Ti3NiPt3Bi4 (Cm, No. 8) was studied in SevenNet-0+D3(BJ) (machine-learned potential), where its v_t (polycrystal) equals 1.305 km/s and its Debye temperature from elastic wave velocities equals 158.1 K.

Within SevenNet-l3i5 (machine-learned potential), Ta6AgAu3 (Amm2) is found to have a v_t (polycrystal) of 1.518 km/s and a Debye temperature from elastic wave velocities of 194.8 K.

Within PET-OMat-S (machine-learned potential), YScSi3Ge3 (C2/m, No. 12) is found to have a v_t (polycrystal) of 3.149 km/s and a Debye temperature from elastic wave velocities of 390.4 K.

Within DFT-PBEsol, Lu4Te2SeS (P2/m, No. 10) is found to have a v_t (polycrystal) of 1.909 km/s and a Debye temperature from elastic wave velocities of 223.3 K.

In3Al3GaP2As5 (Cm, No. 8) was studied in DFT-HSE06, where its v_t (polycrystal) equals 2.956 km/s and its Debye temperature from elastic wave velocities equals 337.4 K.

Pd4Bi4Te3Se (R3, No. 146) was studied in PET-MAD-S 1.6 (machine-learned potential), where its v_t (polycrystal) equals 1.703 km/s and its Debye temperature from elastic wave velocities equals 194.9 K.

Within PET-OMat-S+D3(BJ) (machine-learned potential), Ga4Te5Se (P1, No. 1) is found to have a v_t (polycrystal) of 1.804 km/s and a Debye temperature from elastic wave velocities of 191.9 K.

Within PET-OMat-S (machine-learned potential), TaTi2Cr3P3 (Amm2, No. 38) is found to have a v_t (polycrystal) of 4.264 km/s and a Debye temperature from elastic wave velocities of 599.5 K.

LaY2PS2 (P1, No. 1) was studied in PET-MAD-S 1.6 (machine-learned potential), where its v_t (polycrystal) equals 3.072 km/s and its Debye temperature from elastic wave velocities equals 355.6 K.

Within PET-OMat-S (machine-learned potential), Ca2Cu8SbAs3 (Amm2, No. 38) is found to have a v_t (polycrystal) of 2.131 km/s and a Debye temperature from elastic wave velocities of 279.8 K.

Within HSEsol, TaMoWAl (I4/mmm) is found to have a v_t (polycrystal) of 2.319 km/s and a Debye temperature from elastic wave velocities of 309.3 K.

In2TaNbO8 (P2, No. 3) was studied in SevenNet-0 (machine-learned potential), where its v_t (polycrystal) equals 2.842 km/s and its Debye temperature from elastic wave velocities equals 408.6 K.

Within MACE-MPA-0 (machine-learned potential), Bi4SiGeO10 (Cm, No. 8) is found to have a v_t (polycrystal) of 2.338 km/s and a Debye temperature from elastic wave velocities of 312.4 K.

Within DFT-PBEsol, Co2Al3 (I4/mmm, No. 139) is found to have a v_t (polycrystal) of 4.005 km/s and a Debye temperature from elastic wave velocities of 578.0 K.

MgHg2Zn2Te5 (Imm2, No. 44) was studied in DFT-PBEsol, where its v_t (polycrystal) equals 1.609 km/s and its Debye temperature from elastic wave velocities equals 170.1 K.

Within DFT-PBEsol, InGa3As2Sb2 (Cm, No. 8) is found to have a v_t (polycrystal) of 2.312 km/s and a Debye temperature from elastic wave velocities of 255.6 K.